DFT results

Within r2SCAN+D3(BJ), the $\mathrm{Zr_{Hf}}$ defect (next to 6 S) in HfSSe (P$\bar{3}$m1) (1 of 8 replaced) is found to have a lattice constant a of 3.692 Å, a lattice constant c of 12.05 Å, a mean distance from the doped site to its 6 nearest neighbours of 2.573 Å and a change in volume per atom of 0.261 %.

Within PET-MAD-S 1.6 (machine-learned potential), Al$_2$AsGa$_2$Sb$_3$ (Fmm2) is found to have a formation energy of -0.30 eV/atom.